First-principles data

## MgLi4 [R-3m]
r2SCAN+rVV10 results
incompressibility: 18 GPa

## TiGeO4 [Cmmm]
a calculation of effective masses (r2SCAN on HSE06's structure, without spin-orbit coupling) results
mean hole effective mass m_h*: 1.71 m0
minimum eigenvalue of the hole effective-mass tensor: 1.38 m0
highest hole effective mass in any crystal direction: 2.39 m0
density of states effective mass of holes m_dh: 1.73 m0
VB1–VB2 splitting at the VBM: 0.67 eV
minimum energy spacing between the highest and second-highest valence bands near the band edge: 0.63 eV

## MgCd7Te8 [F-43m], bands: hse06, direction: fastest, kelvin: 300, field: 100, length: 50
ensemble Monte Carlo (on r2SCAN's valleys corrected by HSE06) results
average electron transit velocity for the first 50 nm traveled in a 100 kV/cm field: 3.95 10⁷ cm/s
longitudinal electron mobility (∥ E, Monte Carlo): 1100 cm2/V·s

## AuSbS [Pnma]
r2SCAN+rVV10 results
total magnetic moment per atom: 0.00 Bohr magnetons per atom

## Ag2ZnC2O6 [R-3], neutral point defect V(O)
r2SCAN meta-GGA results
change in total supercell magnetisation on introducing a vacancy: 0.00 μB

## Cs2ZnBr4 (cesium tetrabromozincate) [Pnma], (001) facet
r2SCAN+rVV10 results
surface energy σ: 0.16 J/m^2

## Pb3GeI8 [R-3m]
G0W0 from r2SCAN (with r2SCAN's spin-orbit coupling added) results
calculated smallest direct gap from G0W0 with spin-orbit coupling: 2.62 eV
calculated difference between the direct and fundamental band gaps (G0W0+SOC): 0.00 eV

## Ir8Ni7MgLa16O48 [P-1]
r2SCAN+U results
elastic shear modulus: 56 GPa
elastic modulus: 151 GPa

## Ni5Si2 [Cccm]
DFT (PBEsol) results
ΔE_f: -0.52 eV per atom
measured: Ni5Si2 (P321): formation enthalpy = -302 kJ/mol (298 K)

## VTi [P21/m]
r2SCAN meta-GGA results
maximum on-site magnetic moment: 1.95 μB
spontaneous magnetization: 0.00 T
spin polarization ratio at the Fermi energy (absolute value): 0.00 %

## Ni2As [Cmc21]
r2SCAN meta-GGA results
total magnetic moment per atom: 0.00 Bohr magnetons per atom

## SnInPd3Na [P3m1]
r2SCAN meta-GGA results
D_calc: 7.83 g/cm^3
E_hull (compound itself excluded from the hull): 14 meV per atom
E_coh: 3.66 eV per atom
N(E_F): 0.25 per eV per atom